Calculated properties

According to HSE06, GeSn₂N₄ in P2₁/m, #11 has a calculated direct band gap of 1.873 eV.